First-principles data

Formula & System & Theory & Remark & ¹⁷O quadrupolar coupling constant C_Q [MHz] & η$_{Q}$ \\
\hline
low-density a-InGaZnO$_{4}$ (ρ = 4.75 g/cm³) & O atom (bonded to 1 In, 1 Ga and 1 Zn; 3.59 Å from the defect) at an O vacancy (charge 0; the missing O was bonded to 2 Ga and 1 Zn; nearest metals Ga at 2.1 Å, Ga at 2.4 Å, Zn at 2.6 Å, In at 3.6 Å and In at 3.6 Å) & r²SCAN & such values missed their lab check; a learned potential made the glass & 4.77 & 0.18 \\